crystal	space group	system	method	calculated bandgap [eV]	measured
CuTe2I	P21/c	+2.25% shear strain between [001] and [010]	DFT-HSE06	1.48	unstrained CuTe2I (P21/c): optical gap = 1.2 eV (single crystal, 298 K, spectral reflectance)